First-principles data

According to HSE06 with independent particles, at 589 nm, ZnSe in P3̄m1 (wavelength: 589) has a refractive index n at 589 nm from the HSE06 band structure (below the direct band gap) of 2.15 and a 589 nm birefringence with the HSE06 hybrid functional (if the photon energy is less than the direct gap) of 0.106.